When KNaSO4 [Cc] is calculated with DFT-HSE06, the energy relative to the most stable decomposition products is 14 meV atom⁻¹.

We ran DFT-r2SCAN on LiLaSnP2 [R3m] and found that its density is 4.18 g/cm^3 and its cohesion energy is 3.99 eV per atom.

We ran DFT-r2SCAN on SrAlRuO5 [C2/c] and found that its net spin moment is 0.00 μB per atom.

When Ca3P3N7 [P2/c] is calculated with DFT-r2SCAN, the calculated bandgap energy is 3.67 eV.

We ran DFT-r2SCAN on Mo5B3 [I4/mcm] (no spin) and found that its bulk modulus B0 is 310 GPa.

We ran DFT-PBE on YNiSnH [Pnma] and found that its density is 7.06 g/cm^3, its energy relative to the most stable decomposition products is -49 meV atom⁻¹, its cohesion energy is 4.24 eV per atom and its DOS(EF) is 0.51 per eV per atom.

We ran DFT-PBE on NaLiBe2F6 [C2/c] and found that its ΔEf is -3.12 eV per atom.

When Ta8Ir [R-3] is calculated with DFT-r2SCAN, the calculated bandgap energy is 0.00 eV.